Simulation summary

1. Gd₂Cu₂O₂TeS (#99): DFT (r2SCAN) number of electrons in occupied 2p states per O atom 4.8, barycentre of the filled part of the O 2p band referenced to the valence band edge Ev -4.31 eV, number of electrons in occupied 5s states per Te atom 1.7, barycentre of the filled part of the Te 5s band referenced to the valence band edge Ev -11.65 eV, number of electrons in occupied 5p states per Te atom 4.8, barycentre of the filled part of the Te 5p band referenced to the valence band edge Ev -3.06 eV
2. BaCuH₃ (#36): DFT (r2SCAN) modulus of the copper nuclear quadrupole coupling e²Qq/h 11.2 MHz, highest ν_NQR(Cu) 6.36 MHz
3. Sc₉GaAl₂ (#123): DFT (r2SCAN) (remark: metallic, and in good metals electrons carry most of the heat) B/G 1.45, longitudinal sound velocity 6.10 km/s, transverse speed of sound 3.66 km/s, mean acoustic wave velocity 4.05 km/s, Debye temperature θD 432 K, minimum lattice thermal conductivity 0.96 W m-1 K-1
4. Fe5Ga2B2 (Cmce): DFT (r2SCAN) number of electrons in occupied 2p states per B atom 2.8, mean energy of the filled boron 2p states measured from the Fermi level -5.14 eV
5. Th₅GeSe₄ (#71): r2SCAN+rVV10 imaginary part of the interband dielectric function at 0.5 eV 58, imaginary part of the interband dielectric function at 0.75 eV 48, imaginary part of the interband dielectric function at 1 eV 25, imaginary part of the interband dielectric function at 1.25 eV 13, imaginary part of the interband dielectric function at 1.5 eV 8.3, imaginary part of the interband dielectric function at 2 eV 5.5
6. Y₁₂Co₆Sb (#204), 121Sb Mössbauer spectroscopy: DFT (r2SCAN) δ(Sb) relative to InSb 1.56 mm/s, Sb quadrupole interaction eQV_zz 0.00 mm/s
7. Tl₄Ca₃F₁₀ (#139): DFT (r2SCAN) calculated bandgap energy 4.49 eV
8. Er2YbS4 (Pnma): DFT (r2SCAN) elastic shear modulus 38.5 GPa, modulus of elasticity 98.1 GPa, Poisson ratio (ν) 0.27, volumetric mass density 6.66 g/cm^3, B 72.5 GPa, universal anisotropy index A^U 0.50
9. Zn₂MnSbO₆ (#1): r2SCAN+U Mn-site Vzz -2.56 ×10²¹ V/m², η of the EFG at Mn 0.26, modulus of the manganese nuclear quadrupole coupling e²Qq/h 20.4 MHz, highest ν_NQR(Mn) 6.04 MHz, Sb-site Vzz -8.86 ×10²¹ V/m², η of the EFG at Sb 0.11
10. CsAg₂LaCl₆ (#15): r2SCAN+rVV10 mean Bader charge on cesium atoms 0.86 e, mean Bader charge on silver atoms 0.59 e, mean Bader charge on lanthanum atoms 2.12 e, mean Bader charge on chlorine atoms -0.70 e
11. Ca₃Fe₄V₆O₂₄ (#2): r2SCAN+U shifted to the HSE06 gap E_onset (direct absorption, α = 1/μm) 3.77 eV, calculated offset of the absorption onset above the band gap 0.02 eV, E_onset (direct absorption, α = 10/μm) 3.94 eV, optical absorption coefficient for vertical transitions at a wavelength of 589 nm 0.00 per μm, ideal solar cell efficiency η (thickness L = 0.5 μm, direct absorption) 0.3 %
12. CuInF₆ (#148): DFT (r2SCAN) number of electrons in occupied 3d states per Cu atom 8.6, barycentre of the filled part of the Cu 3d band referenced to the valence band edge Ev -3.02 eV, number of electrons in occupied 5s states per In atom 0.4, barycentre of the filled part of the In 5s band referenced to the valence band edge Ev -4.48 eV, number of electrons in occupied 5p states per In atom 0.5, barycentre of the filled part of the In 5p band referenced to the valence band edge Ev -2.71 eV